First-principles data

## Hf6CoSe2 [P-62m], uniaxially strained by +2.4% along [1-100]
OFR2 results
average DOS within approximately ±0.2 eV of the Fermi level: 0.526 states/eV per atom

## SrLaRu2Ge2 [P4mm]
DFT-PBEsol results
average DOS within approximately ±0.2 eV of the Fermi level: 0.752 states/eV per atom

## Sc2PdAg [Fm-3m]
DFT-HSE06 results
average DOS within approximately ±0.2 eV of the Fermi level: 0.538 states/eV per atom
mean Fermi velocity ⟨v_F⟩: 7.280 10⁵ m/s

## Bi-IV, uniaxially strained by -2% along [010]
DFT-PBEsol results
average DOS within approximately ±0.2 eV of the Fermi level: 0.553 states/eV per atom
tension-positive uniaxial stress: -0.996 GPa

## Cs2CaCu2S4 [C2/m]
DFT-HSE06 results
average DOS within approximately ±0.2 eV of the Fermi level: 0.411 states/eV per atom

## TlInSe [C2/m], +1.5% biaxial strain parallel to (001), zero out-of-plane strain
DFT-r2SCAN results
average DOS within approximately ±0.2 eV of the Fermi level: 0.134 states/eV per atom

## CdSe [Cmcm]
DFT (LDA) results
average DOS within approximately ±0.2 eV of the Fermi level: 0.074 states/eV per atom

## RbZrBr3 [P63/mmc]
r2SCAN+SOC results
average DOS within approximately ±0.2 eV of the Fermi level: 0.498 states/eV per atom

## TaPt5 [P-62m], fixed TaAu5 cell
BEEF-vdW results
average DOS within approximately ±0.2 eV of the Fermi level: 0.978 states/eV per atom

## InAl2 [I4/mmm]
LDA (VWN) results
average DOS within approximately ±0.2 eV of the Fermi level: 0.415 states/eV per atom
mean Fermi velocity ⟨v_F⟩: 11.67 10⁵ m/s

## Zr6C [P-31m]
DFT (LDA) results
average DOS within approximately ±0.2 eV of the Fermi level: 1.004 states/eV per atom
G_Hill: 44.01 GPa
Young's modulus (Voigt–Reuss–Hill average): 117.0 GPa
elastic tensor component C11: 180.9 GPa
elastic tensor component C12: 82.04 GPa
elastic tensor component C13: 80.23 GPa

## ZrCo3Al2 [P4/mmm]
DFT-r2SCAN results
average DOS within approximately ±0.2 eV of the Fermi level: 0.507 states/eV per atom
G_Hill: 95.90 GPa
Young's modulus (Voigt–Reuss–Hill average): 244.4 GPa
elastic tensor component C11: 322.9 GPa
elastic tensor component C12: 83.71 GPa
elastic tensor component C13: 126.0 GPa

## Mg2RhCuO6 [R3]
optPBE-vdW results
average DOS within approximately ±0.2 eV of the Fermi level: 0.623 states/eV per atom

## C11b Cr2Al [I4/mmm]
TM results
average DOS within approximately ±0.2 eV of the Fermi level: 0.827 states/eV per atom
mean Fermi velocity ⟨v_F⟩: 2.829 10⁵ m/s

## BaYb2NiO5 [Immm], uniaxially strained by +0.75% along [001]
DFT-PBEsol results
remark: 4f moments left out
average DOS within approximately ±0.2 eV of the Fermi level: 0.311 states/eV per atom
spin polarization near the Fermi level: -68.41 %
largest single-site spin moment (m_max): 0.879 Bohr magnetons

## SrPt2SbGe [P4/nmm]
r2SCAN+SOC results
average DOS within approximately ±0.2 eV of the Fermi level: 0.440 states/eV per atom